According to CCSD(T)//ωB97X-D3(BJ), gaseous SiBr2I2 (name: dibromodiiodosilane) has a first vertical ionization energy of 9.62 eV.

According to r²SCAN+rVV10, a substrate-free HfO<sub>2</sub> film 5 cation layers thick, cut parallel to the (112) plane of the tetragonal P42/nmc crystal (indexed with a = 3.6 Å, b = 3.6 Å, c = 5.2 Å, no adsorbates, symmetry imposed) (remark: not checked against measurements; keeps its phase only while its symmetry is held; the k-mesh can miss a band edge) has an ionisation energy (mean of both faces) of 5.48 eV, an electron affinity χ (two-surface average) of 1.60 eV and a calculated band gap (counting any surface states) of 3.9 eV.

According to transition-state theory on HSE06-D3(BJ)//r²SCAN+rVV10, TiBr4 adsorbed on a full inhibitor layer of (dimethylamino)trimethylsilane (bound by SiMe3(NMe2) + H* → SiC3H9* + C2H7N; 0.7 per nm²) on methylated a-SiO<sub>2</sub> representing SiOCH, with surface densities of 2.8 nm⁻² for Si-CH<sub>3</sub> and 1.4 nm⁻² for OH (1.45 nm² of surface per supercell) (remark: not checked against measurements; one patch of a glass that a learned potential made; the slab may have a lower form; with estimated vibrations) has a 250 °C rate constant for desorption as the intact molecule, as log10(k/s⁻¹) of 10.9, a 400 °C rate constant for desorption as the intact molecule, as log10(k/s⁻¹) of 12.2 and a 550 °C rate constant for desorption as the intact molecule, as log10(k/s⁻¹) of 13.1.

According to DLPNO-CCSD(T)/CBS//B3LYP-D4 plus ωB97M-V/SMD solvation, the oxidation of the Si–H bond in the silicon cluster model Si(SiH<sub>3</sub>)(OH)<sub>2</sub>–H by aqueous H<sub>2</sub>O<sub>2</sub> (stepwise oxidative pathway, 1 M etchant, 3 added explicit waters) (remark: this method missed its lab check) has a ΔG<sub>RC</sub> relative to isolated reactants (T = 25 °C) of 25.0 kJ/mol, a ΔG<sub>IM</sub> relative to the sum of the isolated reactants (adduct intermediate, T = 25 °C) of 86.4 kJ/mol, a Gibbs free energy change from the separate reactants to transition state 2 (O–H bond formation, Si–H and O–O bond rupture, H transfer) at 25 °C of 121.4 kJ/mol and a product-complex free energy at 25 °C, referenced to the free reactants of -442.0 kJ/mol.

According to DFT (r2SCAN), β-Ga2O3 (C2/m) with Al on 8.33% of the Ga sites (3.2×10²¹ cm⁻³) (periodic array of neutral dopants, site beside 6 O, at the undoped r2SCAN lattice, site symmetry m, no spin-orbit coupling) (remark: not checked against measurements; another form is close in energy, and other methods may prefer it) has a VBM energy of the doped crystal relative to the pristine VBM, after alignment at the host cores of 0.040 eV, a retained spectral weight at the valence band maximum (VBM) of 98 %, an Al character at the top of the valence band of 0.1 %, an energy shift of the bottom of the conduction band on doping, with the cores of the host atoms lined up of 0.095 eV, a Bloch spectral weight of the CB edge of 99 % and an aluminum character of the conduction band edge of 2.0 %.

According to r²SCAN+rVV10, the reaction 1/2 F2(g) → F(surface) on F-adsorbed Cu(110) (θ = 1.4 F/nm², initially adsorbate-free surface) (periodic surface cell, 0.72 nm² in area) (remark: this method missed its lab check) has an avg. reaction energy, zero to current coverage of -3.47 eV.

At the scalar-relativistic r²SCAN level, an isolated pair of neutral Na and Sr atoms (lowest electronic state found) shows a highest occupied molecular orbital energy at a separation of 0.5 Å of -3.12 eV, a highest occupied molecular orbital energy at a separation of 0.6 Å of -1.72 eV, a highest occupied molecular orbital energy at a separation of 0.7 Å of -2.95 eV, a highest occupied molecular orbital energy at a separation of 0.8 Å of -2.36 eV, a highest occupied molecular orbital energy at a separation of 0.9 Å of -3.71 eV and a highest occupied molecular orbital energy at a separation of 1 Å of -3.16 eV.

At the binary-encounter-Bethe (BEB) theory on Hartree-Fock orbitals with an ωB97M-V threshold level, gaseous LaCl3(AsH3) (name: (arsine)trichlorolanthanum) (remark: not checked against measurements; Hartree-Fock's electronic state may differ from DFT's) shows a peak electron-impact TICS of 19.1 Å² and an electron energy E<sub>max</sub> at peak ionization cross section of 67 eV.

According to ωB97X-D3(BJ), gaseous SnH2(vinyl)⁺ (singlet, cation of: dihydrido(vinyl)tin) has a tin–hydrogen distance (centre to ligand) of 1.681 Å, a tin–carbon distance (centre to ligand) of 2.052 Å, a smallest angle subtended at tin by its carbon and hydrogen neighbours of 117 °, a largest carbon–tin–hydrogen bond angle of 124 ° and an angle H-Sn-H of 119 °.

At the RPBE on r²SCAN geometries level, W at an Ru site in a-Ru<sub>50</sub>Ta<sub>50</sub> (unweighted average over sites) (remark: not checked against measurements; a learned potential made the glass; some hops don't start from their lowest state; only 2 sites gave a value; sites were chosen for an easy hop of the host's atom) shows a dopant–vacancy pair binding energy, adjacent Ru vacancy, positive if attractive of -0.21 eV and a migration barrier into a neighboring Ru vacancy of 0.48 eV.

According to ωB97X-D3(BJ), gaseous SnF3(OH)⁻ (doublet, anion of: trifluoro(hydroxo)tin) has a shortest central atom–ligand distance d(Sn–F) of 1.961 Å, a maximum centre-to-ligand Sn–F distance of 2.045 Å, a R_Sn–O of 1.990 Å, a smallest angle subtended at tin by two bonded fluorine atoms of 95 °, a largest F–Sn–F bond angle of 166 ° and a smallest angle subtended at tin by its fluorine and oxygen neighbours of 90 °.

According to RPBE//rev-vdW-DF2, the dissociation of adsorbed SiH<sub>2</sub>CH<sub>3</sub> into adsorbed SiHCH<sub>3</sub> and H on W(110) (remark: not checked against measurements) has a ΔE<sub>rxn</sub> (species adsorbed separately) of -0.38 eV.

According to LAK ΔSCF on r²SCAN geometries, the nearest metal to an H on metal at an O vacancy holding one H (charge +1) in a-InGaZnO (In:Ga:Zn = 2:3:1) (remark: not checked against measurements; a learned potential made the glass; some sites include a lasting rearrangement of the glass) has a 1σ spread of the Ga 2p core-level binding-energy shift over 6 sites where that atom is Ga of 0.18 eV.

At the ωB97M-V//ωB97X-D3(BJ) level, the gas-phase dissociative ionization e⁻ + SnHCl3 → SnHCl2⁺ + Cl + 2 e⁻ (remark: not checked against measurements) shows an E<sub>th</sub> (thermochemical, 0 K) of 11.95 eV.

At the r²SCAN on r²SCAN+rVV10 geometries level, a C atom (bonded to 2 C and O, and to Ni of the surface) of intact adsorbed acetylacetone (enol) on bare NiSi(010), in the setting Pnma, whose b is the shortest axis (coverage 0.89 per nm²) (remark: the thin slab distorts; the surface is metastable, as it has a lower form) shows a net Bader charge of the carbon atom in the ground state of 0.39 e, a Bader charge of C with the core hole (hole charge included) of -0.64 e and a core-hole-induced increase in the adsorbate's Bader electron count (overestimates CT) of 0.80.

At the DFT (r2SCAN) level, a single F-for-O substitution in a low-density model of amorphous InGaZnO<sub>4</sub> at 5.53 g/cm³ (charge +1, as a fluoride ion, with F bonded to Zn at 1.99 Å, Ga at 2.01 Å, In at 2.43 Å) (remark: a learned potential made the glass) shows a wavenumber of the highest harmonic normal mode of the defect in a frozen host of 390 cm^-1 and a net atomic charge of that F from Bader analysis of -0.79 e.

According to a collision-limit estimate on CCSD(T)//PBE0-D3(BJ) with Lindemann falloff, the gas-phase reaction AlH2(Me-amd) → AlH2 + Me-amd (Me-amd: N,N'-dimethylacetamidinate) (remark: not checked against measurements; the program warned about an electronic state) has a log10 of the upper-bound first-order rate constant (s⁻¹) at 300 °C under 100 Pa of N<sub>2</sub> of -28.4.

At the RPBE on r²SCAN geometries level, Ti substituting for Pt at the unstable stacking fault for 1/6[11-2] slip on (111) in cubic platinum (Pt) in Fm-3m, no. 225 (remark: not checked against measurements; the reference site may not be converged) shows an E<sub>seg</sub> at the site nearest the fault plane, negative for binding of 0.002 eV and a segregation energy at the lowest-energy site near the fault (negative = bound) of -0.059 eV.

At the LAK ΔSCF on r²SCAN geometries level, a Ti atom (bonded to 1 F at 1.98 Å and 5 N at 2.03 to 2.22 Å; bonded to the added F; in the electrode's outer plane against the amorphous HfO2) at interstitial F (1.8 Å into the amorphous HfO2 from the electrode's outer plane) in a stack of metal-insulator-metal stack of amorphous HfO<sub>2</sub> and amorphous SiO<sub>2</sub> with TiN(001) electrodes (oxygen excess of 1.7 nm⁻²) (remark: atoms' shifts narrowly missed their lab check; one small model of the interface; includes a wider rearrangement of the stack) shows a Ti 2p chemical shift relative to the same atom in the absence of the defect of 0.24 eV.

At the DFT (r2SCAN) level, a Zn atom (bonded to 5 O; 2.30 Å from the defect) at interstitial H (charge -1; as a hydroxyl; nearest metals Zn at 2.3 Å, Zn at 2.4 Å, Ga at 2.7 Å, Zn at 2.7 Å and Ga at 2.7 Å) in a-InGaZnO (In:Ga:Zn = 2:2:1) (remark: not checked against measurements; a learned potential made the glass; the structure isn't a minimum in HSE06; metals trap two of the electrons, and in HSE06 such forms are almost never as stable as charge +1; without the cell's charged background, about 0.2 eV higher per unit of positive charge; with the core hole its sign may differ) shows a Zn 1s XPS binding energy shift (initial-state approximation) referenced to the mean of all Zn sites in the defect-free film of -0.01 eV and an initial-state contribution to the Zn 1s binding energy shift, referenced to the same atom with no defect present of 0.07 eV.

At the scalar-relativistic ωB97M-V level, the Sr–Ba pair (neutral atoms, isolated) (lowest electronic state found, relative to the separated-atom limit) (remark: not checked against measurements) shows a pair potential V(r) at r = 2.4 Å of 3.706 eV, a pair potential V(r) at r = 2.6 Å of 2.474 eV, a pair potential V(r) at r = 2.8 Å of 1.840 eV, a pair potential V(r) at r = 3 Å of 1.507 eV, a pair potential V(r) at r = 3.25 Å of 1.211 eV and a pair potential V(r) at r = 3.5 Å of 0.811 eV.

According to TASK on r²SCAN geometries, InGaZnO4 (R3m) with F on 1.56% of the O sites (7.7×10²⁰ cm⁻³) (crystal with Ga and Zn in separate layers, periodic array of neutral dopants, site beside 1 Ga and 3 Zn, at the undoped r2SCAN lattice, site symmetry 3m, no spin-orbit coupling) (remark: the same calculation in HSE06 missed its lab check; another form is close in energy, and other methods may prefer it) has a Fermi energy referenced to the VBM of 3.570 eV, an absorption-edge blueshift of 0.902 eV, a m*<sub>e</sub>,opt of 0.401 mₑ and a ħω_p of 1.62 eV.

According to r²SCAN + T-matrix and Boltzmann transport, Al on B's site in zinc-blende BP in F-43m (neutral, 1e20 defects/cm³) (remark: this method missed its lab check) has a relative lowering of the 300 K lattice thermal conductivity of 52 % and an excess thermal resistivity at 300 K of 2.3 m K/kW.

According to DFT (r2SCAN), an O atom (bonded to 4 Zn at 1.97 to 2.09 Å) in amorphous In-Zn oxide (In:Zn = 1:3) (defect-free, quenched sample 4) (remark: such values missed their lab check; a learned potential made the glass) has a ¹⁷O C_Q of -2.18 MHz and a η (EFG) of 0.48.